amorphous InGaZnO_x (In/Ga/Zn molar ratio 4/1/1), O atom (bonded to 3 In and 1 Zn at 1.91 to 2.22 Å), pristine structure from quench run 1 by r2SCAN meta-GGA (remark: such values missed their lab check; a learned potential made the glass) => C_Q(¹⁷O) -2.33 MHz, EFG tensor asymmetry 0.63
a-Si$_{4}$O$_{5}$N$_{2}$, one H2 molecule, in the ring of 6 Si, 1 N and 5 O forming one cell's limiting constriction, whose centre lies 2.11 Å from the nearest atom of the undistorted network, shortest contact 2.17 Å for H···O by r2SCAN+rVV10 (remark: a learned potential made the glass) => hopping distance for the barrier crossing 4.7 Å, Δr$_{max}$ of the glass atoms (initial to final state of the jump) 0.0 Å, single-hop migration barrier from the shallower site (coarser settings) 0.62 eV, single-jump E$_{a}$ from the more stable side (coarser settings) 0.62 eV
amorphous InGaZnO_x (In/Ga/Zn molar ratio 5/1/6), In atom (with a share of the trapped electrons; neighbours O at 2.09, 2.17, 2.19 and 2.38 Å; nearest metal In at 2.78 Å; 2.77 Å from the defect) at interstitial H (charge -1; as a hydroxyl; nearest metals Zn at 2.4 Å, In at 2.6 Å, In at 2.8 Å, In at 2.9 Å and In at 3.1 Å) by LAK on r2SCAN geometries (remark: such values missed their lab check, which had only other elements; a learned potential made the glass; metals trap two of the electrons, and in HSE06 such forms are almost never as stable as charge +1; includes a lasting rearrangement of the glass) => ¹¹⁵In NMR quadrupolar coupling parameter C_Q -280 MHz, EFG tensor asymmetry 0.41
4H-SiC(0001) with a full monolayer of hydrogen atop the surface silicon atoms, Hf atom (in C6H18HfN3; bonded to 3 N, and to Si of the surface) of the adsorbed product of the step Si-H* + Hf(NMe2)4 → Si-Hf(NMe2)3* + HNMe2, at a coverage of 1.02/nm² by r2SCAN ΔSCF on r2SCAN+rVV10 geometries (remark: its lab check passed, but had no case like this; its calibration, in a metal, may not carry over; the product may have lower forms; less sure for a transition metal in a compound) => Hf 4f7/2 BE (vs. E$_{vac}$ of the adsorbate-free surface, one-point calibration to experiment) 20.61 eV
beta-silicon nitride, P–C defect pair (PSi–CSi), energetically preferred configuration in each charge state by HSE06 hybrid DFT (remark: not checked against measurements) => hydrostatic strain-induced shift in formation energy for charge state q = -1 at ΔV/V = -1.5%, with E$_{F}$ at the valence band maximum -139 meV, hydrostatic strain-induced shift in formation energy for charge state q = -1 at ΔV/V = +1.5%, with E$_{F}$ at the valence band maximum 126 meV, formation energy at -2% (001) biaxial strain relative to the unstrained crystal, charge state -1, Fermi level at the valence band maximum -488 meV, formation energy at +2% (001) biaxial strain relative to the unstrained crystal, charge state -1, Fermi level at the valence band maximum 385 meV, change in defect formation energy at -1% strain under uniaxial stress along [100] for charge state -1, most favorable orientation, Fermi level at the VBM -91 meV, change in defect formation energy at +1% strain under uniaxial stress along [100] for charge state -1, most favorable orientation, Fermi level at the VBM 44 meV
initially bare bixbyite In2O3(111), after adsorbing 0.6 HF per nm², 1.78 nm² cell by r2SCAN+rVV10 => mean Bader charge before modification of surface In bonded to 1 F of the added atoms 1.90 e, mean QTAIM (Bader) atomic charge of surface In in the modified surface, 1 added F attached 1.99 e, starting mean length of the surviving In–O back bonds at surface In to which 1 added F will be bonded 2.152 Å, ⟨d(In–O)⟩ of the intact back bonds after modification for surface In bonded to 1 of the added F atoms 2.195 Å
gas-phase DEA channel TiCl(NH$_{2}$)$_{3}$ + e⁻ → TiCl(NH$_{2}$)$_{2}$ + NH$_{2}$⁻ by B2GP-PLYP-D3(BJ)//ωB97X-D3(BJ) (remark: not checked against measurements) => thermodynamic threshold energy at 0 K 3.01 eV
bare Ru(0001), Cl atom (in Cl2Si; bonded to Si, and to Ru of the surface) of reacted SiH2Cl2 (split into Cl2Si (on Ru) and 2 × H (on Ru)), coverage 0.99 per nm² by RPBE ΔSCF on r2SCAN+rVV10 geometries (remark: its lab check passed, but had no case like this; other products may be lower) => binding energy of the Cl 2p3/2 photoemission line (zero at the Fermi level, calibrated using one measured line) 198.88 eV
Mg-Hf co-doped wurtzite GaN with 8.33% Mg and 8.33% Hf on the cation sites, zero stress, single Ga$_{40}$Mg$_{4}$Hf$_{4}$N$_{48}$ SQS, lowest-energy unconstrained switching path found, 48 f.u. reversed by DFT (PBEsol) (remark: not checked against measurements) => ferroelectric switching barrier 96.0 meV per formula unit
amorphous Ga-Zn oxide (Ga:Zn = 1:2), Zn atom (bonded to 4 O; 3.54 Å from the defect) at an O vacancy (charge 0; the missing O was bonded to 2 Ga and 1 Zn; nearest metals Ga at 1.6 Å, Ga at 1.6 Å, Zn at 2.9 Å, Zn at 3.4 Å and Zn at 3.4 Å) by r2SCAN meta-GGA (remark: not checked against measurements; a learned potential made the glass; includes a lasting rearrangement of the glass; with the core hole its sign may differ) => Zn 1s binding energy shift in the initial-state approximation, relative to the Zn mean in the pristine film 0.55 eV, Zn 1s binding energy shift without final-state effects, relative to the same atom in the absence of the defect -0.14 eV
clean (010) facet of α-MoO$_{3}$, ligand transfer O* + TiF4 → O-TiF3* + F*, which hands F to a top Mo atom (originally bonded to 6 O), 1.29 nm² supercell by transition-state theory on HSE06-D3(BJ)//r2SCAN+rVV10 (remark: not checked against measurements; a lower path may exist; the slab may be too thin) => lg(r/s⁻¹) per free surface site at 150 °C, starting from the gas at a pressure of 1 Torr -7.2, lg(r/s⁻¹) per free surface site at 250 °C, starting from the gas at a pressure of 1 Torr -5.6, lg(r/s⁻¹) per free surface site at 350 °C, starting from the gas at a pressure of 1 Torr -4.5, log10 k (k in s⁻¹) at 150 °C, starting from the adsorbed state -0.2, log10 k (k in s⁻¹) at 250 °C, starting from the adsorbed state 2.2, log10 k (k in s⁻¹) at 350 °C, starting from the adsorbed state 3.8
Cl-doped In$_{2}$O$_{3}$ (Ia-3, 9.5×10²⁰ cm⁻³, 2.08% of O sites substituted), periodically doped with neutral impurities, r2SCAN cell parameters from before doping, excluding SOC by r2SCAN meta-GGA (remark: not checked against measurements) => rms electron–impurity matrix element times supercell volume at momentum transfer 0.62 Å⁻¹, 1.21 eV from the band edge 16 eV Å³